Simulation summary

crystal & space group & case & experiment & method & remark & result \\
\hline
(11$\bar{2}$0) In$_3$P$_2$As surface & P3m1 & 10.5 Å film & - & HSE03 & - & VBM depth below vacuum 5.4 eV \\
(11$\bar{2}$0) HgSiN$_2$ surface & P3m1 & 6.3 Å film & - & DFT (r2SCAN) & doubtful: the cells may differ in a second way, such as a distortion that only some of them made, so their differences needn't come from the stated change & VBM depth below vacuum 5.7 eV \\
(110) beta-Sn surface & I4$_1$/amd & 8.4 Å film & Sn (β (white), I41/amd): work function 4.42 eV (photoelectric) & DFT (PBE) & - & electron work function 4.3 eV \\
Bi$_3$SbSeTe$_5$ & Cm & freestanding sheet, 1 layer & - & PBE+D3(BJ) & - & enthalpy of formation -0.1 eV per atom \\
Ga$_3$Al$_3$AsP$_5$ & P1 & lead substitutional on aluminum (site 1 of 3), 1 in 9 & - & DFT (PBEsol) & doubtful: the moment doesn't fit the electron count, so bands are partly filled on this k-mesh & net spin magnetization integrated over the cell 0.823 Bohr magnetons; maximum atom-resolved spin moment 0.086 Bohr magnetons \\
Ga$_3$PAs$_2$ & Imm2 & - & - & DFT-LDA & - & enthalpy of formation -0.4 eV per atom \\
TiTaNbC$_3$ & I4mm & - & - & MACE-MPA-0 (machine-learned potential) & - & average volume per atom 11 Å3/atom \\
CrSn$_2$ & P6$_4$22 & - & - & DFT (PBEsol) & - & lattice parameter a 5.248 angstrom; c-axis length 7.441 angstrom; calculated density 8.123 g/cm3; average distance from each atom to its closest neighbor 2.895 angstrom; minimum distance between any two atoms 2.895 angstrom \\
anatase HfO2 & I41/amd & (110) surface, 4.2 Å film & - & DFT-LDA & - & VBM depth below vacuum 5.7 eV \\
W5Ge2Si8 & C2/m & - & - & optB88-vdW & - & density of states within about 0.4 eV of the Fermi energy 0.167 states/eV per atom \\
CoNi$_3$Ge$_2$Si$_2$ & Pm & - & - & DFT (r2SCAN) & - & density of states within about 0.4 eV of the Fermi energy 0.309 states/eV per atom \\
InAl$_2$P$_3$ & Cm & hafnium substitutional on indium (site 2 of 2), 1 in 6 & - & DFT (PBE) & doubtful: it includes the strain energy of another functional's geometry & substitution energy E$_{sub}$ 0.2 eV \\
RbLi2Au3 & P-3m1 & - & - & PET-MAD-S 1.6 (machine-learned potential) & - & θ$_D$^el 148.3 K \\
(10$\bar{1}$0) AlN surface & - & 8.1 Å film & AlN (P63mc): ionisation energy 9.5 eV (air-exposed epitaxial film, unchanged after sputter and anneal, synchrotron ARUPS) & r2SCAN+D3(BJ) & - & VBM depth below vacuum 5.9 eV \\
Al$_2$AsP & P3m1 & - & - & DFT (PBE) & - & average volume per atom 22 Å3/atom \\
NbVO5 & Cm & neutral O vacancy (next to 1 Nb and 2 V), 28-atom cell, from the pure elements & - & DFT (r2SCAN) & - & formation energy E$_f$ 2.4 eV \\
(11$\bar{2}$0) InAlAsSb surface & P3m1 & 10.8 Å film & - & DFT (PBEsol) & - & electron affinity χ 4.1 eV \\
CrGaS2Br2 & Pmm2 & sheet, 2 layers & - & DFT (PBE) & - & maximum atom-resolved spin moment 3.212 Bohr magnetons \\
(110) TaTi surface & Pm$\bar{3}$m & 6.9 Å film & - & DFT (PBE) & - & electron work function 4.7 eV \\
Zn$_2$TeS & P$\bar{4}$m2 & - & - & PET-OMat-S+D3(BJ) (machine-learned potential) & - & ΔH$_{mix}$ relative to ZnTe (F$\bar{4}$3m) and ZnS (F$\bar{4}$3m) 58.79 meV/atom \\
Hf$_2$SSe$_2$Te & P3m1 & neutral antisite tellurium on the sulfur sublattice, under +1.2% of biaxial strain in the (0001) plane (on the ordered crystal's own axes), 24-atom cell & - & DFT (PBE) & - & density of states within about 0.4 eV of the Fermi energy 0.160 states/eV per atom \\
AlGa3B2P6 & Pm & - & - & DFT (PBE) & - & lattice parameter a 6.422 angstrom; b 3.637 angstrom; c-axis length 8.997 angstrom; angle β between the conventional lattice vectors a and c 91.29 deg \\
PtBiTe & P2$_1$3 & neutral antisite tellurium on the platinum sublattice, 24-atom cell, from the pure elements & - & DFT (r2SCAN) & - & formation energy E$_f$ 2.3 eV \\
Co2NiSi6 & I4/mmm & (100) surface, 5.6 Å film & - & DFT (r2SCAN) & - & E$_{surf}$ 1.9 J m-2 \\